First-principles data

diamond-cubic germanium, Sn on a lattice site neighboring B on a lattice site (SnGe–BGe), at the measured lattice, charge -1, atom: Sn with 1 B at 2.30 Å and 3 Ge at 2.61 Å, part of the defect by HSE06 ΔSCF on r2SCAN geometries (remark: such values missed their lab check, which had only other elements; one k-point can split like atoms by about 0.3 eV) → Sn 3d core-level binding energy shift relative to substitutional Sn on the Ge site in charge state 0 -0.29 eV
gaseous InF(NH2), name: amidofluoroindium by ωB97X-D3(BJ) → In Hirshfeld charge 0.56 e, F Hirshfeld charge -0.39 e, Hirshfeld group charge q(NH2) of the amido ligand -0.18 e, Hirshfeld spin density on In 0.70, Hirshfeld spin density on F 0.08, net spin population on the amido moiety in the Hirshfeld scheme 0.22
*CCHCHCCCH$_{2}$CC + *O → *CCHCHCCCHCC + *OH on Ir(211) by r2SCAN+rVV10//rev-vdW-DF2 (remark: not checked against measurements) → ΔE$_{r}$ (each adsorbed species calculated separately) 0.23 eV
hydrogen-terminated 4H-SiC (000$\bar{1}$) with bilayer-height steps, reaction SiH2Cl2(g) + H* → SiH2Cl* + HCl(g) (exchange with a surface group; the two bonds swap partners) at a surface Si atom at a step's edge, 2.62 nm² surface cell by RPBE//r2SCAN+rVV10 (remark: not checked against measurements) → reactant adsorption energy (negative if bound) 0.18 eV, reaction energy from separated reactants to separated products 1.17 eV, energy of the adsorbed products relative to the separated reactants, before desorption 1.18 eV, desorption energy of the gaseous product -0.01 eV
F incorporated at one Si lattice site lying 2.1 Å under the mixed Ru/Si termination of CsCl-type RuSi(110) by RPBE on rescaled rev-vdW-DF2 geometries (remark: the same calculation in rev-vdW-DF2 missed its lab check on pure metals) → F_Si defect formation energy with chemical potentials fixed by gas-phase HF minus ½ H$_{2}$ for F and the elemental solid for Si 4.53 eV, energy of segregation from the corresponding site 4.2 Å deep to this site (negative if favorable) 0.48 eV
Ta(NtBu)(NEt2)3 adsorbed on Si(100)-(2×1), with one H on each dimer atom, coverage 0.42 per nm², intact by r2SCAN+rVV10 → min. nonbonded d(H···H), adsorbate-surface 2.24 Å
beta-Si3N4 (P63/m), C on Si's site next to interstitial H, charge +1, C1 symmetry, local vibrational mode: the 3rd highest of 5, shared by the defect's C and H by r²SCAN → inclination to the c axis of the motion of the hydrogen atom in the defect 89 deg
HBr-induced splitting of Hf(OH)$_{3}$-OHf(OH)$_{3}$ (HfO$_{2}$ model cluster) at its Hf–O bond under aqueous conditions, 1 M pre-complexed etchant, +3 explicit H2O, new metal-ligand bond forms first by ωB97M-V/C-PCM//B3LYP-D4 (remark: this method missed its lab check; includes the metal's uptake of water; the metal may hold too few waters; forms with a further bridge, which can be much lower, were left out) → Gibbs free energy of the reactant complex relative to the separated reactants at 25 °C -149.6 kJ mol⁻¹, Gibbs free energy of the first transition state (Hf-Br bond formation) relative to the separated reactants at 25 °C -133.6 kJ mol⁻¹, intermediate free energy referenced to the free reactants (bond not yet broken, entering group other than water bonded to the metal, 25 °C) -184.1 kJ mol⁻¹, Gibbs free energy of TS2 (Hf–O bond cleavage) relative to the separated reactants at 25 °C -122.0 kJ mol⁻¹, relative free energy of the product complex (PC) at 25 °C, with the sum of the isolated reactants set to zero -134.9 kJ mol⁻¹
the gas-phase dissociative ionization e⁻ + C2F5CH2OH → CF3CF2CH2⁺ (rearranged) + OH + 2 e⁻, parent molecule: 2,2,3,3,3-pentafluoro-1-propanol by ωB97M-V//ωB97X-D3(BJ) → thermochemical threshold E$_{th}$(0 K) 12.03 eV
Heusler AlHfNi$_{2}$ by TASK (remark: not checked against measurements) → G/A (ballistic) across (001) 0.693 ×10¹⁵ S/m², G/A (ballistic) across (110) 0.797 ×10¹⁵ S/m², G/A (ballistic) across (111) 0.862 ×10¹⁵ S/m², ballistic conductance per area, mean over all planes 0.797 ×10¹⁵ S/m²
layer of C adatoms on ScSi(010) with Sc/Si termination (c < a < b setting), surface cell area 1.16 nm² by RPBE//rev-vdW-DF2 (remark: not checked against measurements; the surface itself rearranges; lies above a mixture of thinner and denser layers in rev-vdW-DF2) → adsorbate formation energy averaged over the layer, 6.9 nm⁻², with chemical potentials set by CH$_{4}$(g) and H$_{2}$(g) 2.52 eV, adsorbate formation energy averaged over the layer, 8.6 nm⁻², with chemical potentials set by CH$_{4}$(g) and H$_{2}$(g) 2.45 eV
In-Ga-Zn oxide (amorphous, 2:1:1 metal atomic ratio), O atom (bonded to 4 In at 2.08 to 2.36 Å), defect-free, melt-quenched sample 1 by HSE06 on r2SCAN geometries (remark: such values missed their lab check; a learned potential made the glass; the sign means little, as η is near 1) → ¹⁷O quadrupole coupling constant (C_Q) -1.97 MHz
thermal ALD of Mo on Mo(110) using Mo(C6H6)(CO)3 and (CH3)2NNH2, doses: 10 Pa for 2 s then 100 Pa for 10 s, with 5 s purges by a mean-field microkinetic model on RPBE//rev-vdW-DF2 (worse than guessing on published processes) (remark: this model missed its lab check; the model has no sink for the precursor's carbon, so any that stays limits growth; unlimited, CVD-like growth from an endless supply of gas, with solid C favoured; the precursor alone deposits more if its residues can form a compound; not yet steady) → net GPC (Mo, 300 °C) 0.33 atoms/nm², net GPC (Mo, 400 °C) 0.45 atoms/nm²
isolated neutral Mg–Ge diatomic system, lowest state found, E(AB) − E(A) − E(B) by scalar-relativistic r2SCAN (remark: not checked against measurements) → pair interaction energy at an interatomic distance of 0.2 Å 7350.1 eV, pair interaction energy at an interatomic distance of 0.25 Å 4648.8 eV, pair interaction energy at an interatomic distance of 0.3 Å 3042.8 eV, pair interaction energy at an interatomic distance of 0.35 Å 2062.4 eV, pair interaction energy at an interatomic distance of 0.4 Å 1439.9 eV, pair interaction energy at an interatomic distance of 0.45 Å 1035.6 eV
otherwise H-covered Si(001)-2×1, reaction BCl3(g) → BCl2* + Cl* (dissociative adsorption; BCl2 goes to the Ge atom and Cl to the Si atom) at neighbouring atoms of two dimers in one row (bare Si and bare Ge), 2.36 nm² cell by RPBE//r2SCAN+rVV10 (remark: not checked against measurements) → ΔE$_{rxn}$ from the separated reactants to the product -1.55 eV
zinc blende GaN with Zn on 25% of the cation sites and Hf on 25% of the cation sites, stress-free, one quasi-random Ga24Zn12Hf12N48 cell by r2SCAN+rVV10 → ECN of Ga 3.9, mean bond distance of Ga to its bonded neighbours 1.956 Å, ECN of Hf 4.0, mean bond distance of Hf to its bonded neighbours 2.042 Å, ECN of Zn 3.9, mean bond distance of Zn to its bonded neighbours 2.038 Å